Simulation summary

formula; method; remark; result
rhombohedral SnSb₂Te₄ (0001)/tetragonal tellurium dioxide (110); r²SCAN+rVV10 with HSE06 band edges; -; "Ev(film) - Ev(substrate) 1.11 eV; Ec(film) - Ec(substrate) -2.79 eV"
Pt7Cu on SiGe(110); r²SCAN; -; interfacial energy γ -2.39 J m-2
P63/mmc MnAs(10-10) on P42/mnm MgF2(100); r²SCAN+rVV10; -; "d_min (film–substrate) 2.77 angstrom; interfacial dipole shift -0.16 eV"
GaSb/Al0.25Ga0.75Sb on GaSb(001); HSE06 + spin-orbit coupling; -; "Ec(second layer) - Ec(first layer) 0.178 eV; Ev(first layer) - Ev(second layer) 0.112 eV; computed band gap Eg of the first layer 0.589 eV; computed band gap Eg of the second layer 0.880 eV"
iron (110)/Hf-terminated strontium hafnate (101) interface; r²SCAN+rVV10; this method failed a lab check: a work of adhesion's change between two substrates; "interface separation energy 1.88 J m-2; work of adhesion Wad (at most 2γ_metal) 1.88 J m-2; wetting angle θ 110 °"
Nb3Au2 on Ge(111); r²SCAN; -; interfacial energy γ 0.35 J m-2
zirconium (0001)/hafnium silicate (100) interface; r²SCAN+rVV10; -; interfacial distance 1.78 angstrom
Pm-3m Ba3SnO(111) on P63/mmc Co(0001); r²SCAN+rVV10; -; "work of separation per unit area 2.20 J m-2; d_min (film–substrate) 2.76 angstrom; CPD -2.52 eV"
a-HfO₂ with a largely disordered LuTi metal gate, with 2 interfacial O atoms per nm²; r²SCAN with HSE06 band edges; "a learned potential made the glass; doubtful"; p-SBH 4.556 eV
orthorhombic SrCaSi (001)/rhombohedral molybdenum disulfide (0001); r²SCAN+rVV10 with HSE06 band edges; -; "Ev(film) - Ev(substrate) 0.82 eV; Ec(film) - Ec(substrate) 0.25 eV"
orthorhombic trinickel boride (001)/monoclinic HgCdO₂ (100) interface; r²SCAN+rVV10 with HSE06 band edges; this method failed a lab check: a barrier's change between two metals on one substrate; "n-SBH 0.43 eV; p-SBH 1.42 eV"
Lu5Si3 on AlGaN2(0001); r²SCAN with HSE06 band edges; this method failed its lab check; "n-SBH 0.93 eV; p-SBH 3.25 eV"